Computed values

formula, symmetry, case, theory, result, measured
gamma TiAl, -, -, DFT (PBEsol), DOS within ~0.2 eV of EF 0.928 states/eV per atom; mean carrier speed at the Fermi energy 3.607 10⁵ m/s, -
Ge5C3, P-4m2, -, optB88-vdW, DOS within ~0.2 eV of EF 0.230 states/eV per atom, -
V4Mo3, I4/mmm, -, N12, DOS within ~0.2 eV of EF 0.959 states/eV per atom, -
TaS2, Fmm2, -, EV93, DOS within ~0.2 eV of EF 0.754 states/eV per atom; mean carrier speed at the Fermi energy 2.668 10⁵ m/s, -
zinc-blende MnTe, -, -0.75% equibiaxial strain in (111), DFT (PBEsol), DOS within ~0.2 eV of EF 0.626 states/eV per atom; mean carrier speed at the Fermi energy 2.083 10⁵ m/s; spin polarization near the Fermi level -56.24 %; largest local magnetic moment (spin contribution) 4.246 μB; magnetocrystalline anisotropy energy (positive for an easy axis) 0.027 meV/atom; magnetocrystalline anisotropy energy density (positive for an easy axis) 0.141 MJ/m³, "unstrained MnTe (NiAs type, P63/mmc): ordered moment = 5 μB (for Mn)"
RhNiCuPt2, P3m1, at a pressure of 3 GPa, BEEF-vdW, DOS within ~0.2 eV of EF 1.235 states/eV per atom; spin polarization near the Fermi level -19.32 %; largest local magnetic moment (spin contribution) 0.957 μB, -
Ru4RhNi, P3m1, at a pressure of 7.5 GPa, AM05, DOS within ~0.2 eV of EF 1.004 states/eV per atom, -
PtZn8, I4/mmm, -, DFT (PBEsol), DOS within ~0.2 eV of EF 0.257 states/eV per atom, -
Ca2W2N5, C2/m, strained +1.5% in shear between [010] and [001], vdW-DF-cx, DOS within ~0.2 eV of EF 0.181 states/eV per atom, -
WTi2Ge3, Amm2, -, r²SCAN+rVV10, DOS within ~0.2 eV of EF 0.461 states/eV per atom, -
ThCr2Si2-type BaRu2As2, -, -, LDA (VWN), DOS within ~0.2 eV of EF 0.347 states/eV per atom, -
LaLiCu2Ni2, P-3m1, -, TPSS, DOS within ~0.2 eV of EF 0.535 states/eV per atom, -
V5MnSi2, P-4m2, -, AM05, DOS within ~0.2 eV of EF 0.715 states/eV per atom, -
Ba2CdAuZn4, Pm, -, DFT (r2SCAN), DOS within ~0.2 eV of EF 0.621 states/eV per atom, -
ε-Cu3Sn, Pmmn, uniaxial [010] strain of +1.2%, DFT (r2SCAN), DOS within ~0.2 eV of EF 0.256 states/eV per atom; total energy per atom referenced to zero strain 0.497 meV/atom; axial stress under uniaxial loading (tensile positive) 1.103 GPa, -
Ta4AuHgC2, P-6m2, -, DFT (r2SCAN), DOS within ~0.2 eV of EF 0.384 states/eV per atom, -
Ca2Au2Ga3Al, Cm, "+3.6% uniaxial strain along [100], other dimensions held", DFT (r2SCAN), DOS within ~0.2 eV of EF 0.280 states/eV per atom; total energy per atom referenced to zero strain 9.406 meV/atom; axial stress under uniaxial loading (tensile positive) 4.185 GPa, -
Co5PtCu, I4mm, -, TM, DOS within ~0.2 eV of EF 0.880 states/eV per atom; spin polarization near the Fermi level -64.85 %; largest local magnetic moment (spin contribution) 1.782 μB, -
beta-MoGe2, I4/mmm, uniaxial [110] strain of +1.6%, hybrid DFT (HSE06), DOS within ~0.2 eV of EF 0.057 states/eV per atom, -
ScAlSi2, P-3m1, at the lattice parameters of YAlSi2, DFT (PBEsol), DOS within ~0.2 eV of EF 0.330 states/eV per atom; Voigt–Reuss–Hill shear modulus 27.27 GPa; Young's modulus (Voigt–Reuss–Hill average) 70.74 GPa; elastic stiffness coefficient c11 112.9 GPa; elastic stiffness coefficient c12 63.67 GPa; elastic stiffness coefficient c13 30.59 GPa, -
NbO2, -, sheet, DFT-LDA, DOS within ~0.2 eV of EF 0.898 states/eV per atom, -
OsO3, P6/mmm, -, WC, DOS within ~0.2 eV of EF 0.470 states/eV per atom; mean carrier speed at the Fermi energy 6.313 10⁵ m/s, -
Ru2HfGe2, I4/mmm, -, MS2, DOS within ~0.2 eV of EF 0.324 states/eV per atom, -
ordered CoPdSb0.5As0.5, P4mm, -, vdW-DF-cx, DOS within ~0.2 eV of EF 0.209 states/eV per atom, -
Sc4BSb2, I4/mmm, -, N12, DOS within ~0.2 eV of EF 0.694 states/eV per atom; Voigt–Reuss–Hill shear modulus 37.56 GPa; Young's modulus (Voigt–Reuss–Hill average) 97.27 GPa; elastic stiffness coefficient c11 183.8 GPa; elastic stiffness coefficient c12 19.15 GPa; elastic stiffness coefficient c13 28.61 GPa, -
Nb4Ru2CoCu, Amm2, -, DFT (r2SCAN), DOS within ~0.2 eV of EF 0.673 states/eV per atom, -
Hf3SiC, Cmcm, "biaxially strained by -2.4% in the (001) plane, cell otherwise fixed", DFT (PBEsol), DOS within ~0.2 eV of EF 0.531 states/eV per atom; total energy per atom referenced to zero strain 25.82 meV/atom; mean in-plane normal stress in the tension-positive convention -10.76 GPa, -
TaMo2, Fd-3m, on the lattice of TaCr2, WC, DOS within ~0.2 eV of EF 1.172 states/eV per atom, -
Pd2AuBi4, R-3m, at a pressure of 3 GPa, DFT (r2SCAN), DOS within ~0.2 eV of EF 0.361 states/eV per atom, -
CsCl-type RhIn, Pm-3m, -1.5% biaxial strain in the (001) plane, DFT (r2SCAN), DOS within ~0.2 eV of EF 0.370 states/eV per atom; mean carrier speed at the Fermi energy 5.545 10⁵ m/s; mean in-plane normal stress in the tension-positive convention 0.596 GPa, -
Co2CuAl, P4/mmm, -, DFT (PBEsol), DOS within ~0.2 eV of EF 0.802 states/eV per atom; mean carrier speed at the Fermi energy 2.229 10⁵ m/s; spin polarization near the Fermi level -64.43 %; Voigt–Reuss–Hill shear modulus 94.49 GPa; Young's modulus (Voigt–Reuss–Hill average) 244.5 GPa; elastic stiffness coefficient c11 378.6 GPa, -
MnAl4, I4/m, -, hybrid DFT (HSE06), DOS within ~0.2 eV of EF 0.385 states/eV per atom; spin polarization near the Fermi level -26.97 %; largest local magnetic moment (spin contribution) 4.072 μB, -